HSE06 hybrid DFT predicts that InPd6Te in P4/mmm, #123 ([110] axis strained by +2%, remaining dimensions unchanged) has a density of states within about 0.2 eV of the Fermi level of 0.309 states/eV per atom, an energy relative to the unstrained cell of 4.138 meV/atom and a uniaxial stress, positive in tension of 3.974 GPa.

vdW-DF-cx gives Pb2HgSSe2 in I4mm a density of states within about 0.2 eV of the Fermi level of 0.132 states/eV per atom.

HSE06 hybrid DFT predicts that BrClFr5I3 in P-1, #2 (P1-type order, 42% pairs of dissimilar atoms) (remark: doubtful: it includes the strain energy of another functional's geometry) has an energy relative to the Cm order with 37% unlike pairs of 0.614 meV/atom.

DFT (PBEsol) predicts that PtS7Sn3Te in R3m, #160 has an electron effective mass of 0.83 electron masses.

LDA (VWN) predicts that Ge4NiPt3Zr4 in Pm, #6 (remark: doubtful: the average over energy may be far from the value at the Fermi level itself, and can even change the other way) has a density of states within about 0.4 eV of the Fermi level of 0.349 states/eV per atom.

DFT (PBEsol) gives Cu3FeHf4 in Pmmm, #47 (+1.6% equibiaxial strain in (001)) a lattice constant a of 3.164 Å, a lattice constant b of 4.604 Å, a lattice constant c of 8.884 Å, a density of 12.33 g/cm³, a mean distance to the nearest neighbour of 2.697 Å and a shortest distance from Cu to its first shell of neighbours of 2.705 Å.

TM predicts that Al5Ni6Si in Cmmm, #65 (remark: doubtful: it includes the strain energy of another functional's geometry) has a formation energy of -0.6 eV per atom.

r2SCAN meta-GGA gives Cd3S2Se in R3m, #160 a formation energy of -0.8 eV per atom.

TASK gives Cl6GaInMn in P312, #149 a largest spin moment on one atom of 4.606 μB.

vdW-DF-cx gives Fe2InY2 in Cmmm, #65 (+1.6% biaxial strain in (010), no Poisson relaxation) a density of states within about 0.2 eV of the Fermi level of 0.932 states/eV per atom.

MACE-MPA-0 (machine-learned potential) gives Nb2S5 in C2/m, #12 (remark: without LO-TO splitting) a highest zone-center phonon of 443 cm⁻¹.

r2SCAN meta-GGA predicts that MoS8TiV2 in Pmm2, #25 has a magnetic moment of 0.1 μB per atom.

DFT (PBEsol) gives CaHfN2 in P4/nmm a hole mass (harmonic mean over directions) of 0.578 m_e, a shear modulus (Hill average) of 27.94 GPa, a Young's modulus (Hill average) of 78.15 GPa, an elastic constant C11 of 146.3 GPa and an elastic constant C12 of 141.2 GPa.

HSE06 hybrid DFT predicts that FeRu5Si4 in P4/mmm, #123 (remark: not the ground state) has a calculated band gap of 0.0 eV.

r2SCAN meta-GGA gives Ge2Si4Ta3 in C2, #5 (in the V3Si4Ge2 lattice) a calculated band gap of 0.0 eV.

DFT (PBEsol) predicts that Au2SnBi in P-3m1 has a density of states within about 0.4 eV of the Fermi level of 0.402 states/eV per atom and an energy relative to the P3m1 order of -0.058 meV/atom.